Calculated properties

Compound  System  Theory  Perpendicular kinetic energy E_⊥ of MgF at 6.25 fs [eV]  Perpendicular kinetic energy E_⊥ of MgF at 12.56 fs [eV]  Perpendicular kinetic energy E_⊥ of MgF at 18.97 fs [eV]  Perpendicular kinetic energy E_⊥ of MgF at 25.47 fs [eV]  Perpendicular kinetic energy E_⊥ of MgF at 33.14 fs [eV]  Perpendicular kinetic energy E_⊥ of MgF at 41.96 fs [eV]
initially bare MgO(100), then modified (O replaced by 2 F: 5.7 per nm²)  recoil ejection of MgF from the surface, kick along the outward normal to the group MgF as a whole with ligands that it shared with its neighbours, which has 1 Mg-O, 3 Mg-F and 2 F-Mg bonds to the surface and whose Mg lies 0.16 Å below the highest atom, 1.41 nm² cell at 0 K, one trajectory after a recoil of 16.85 eV  r²SCAN molecular dynamics  15.95  14.27  12.29  10.43  8.66  7.09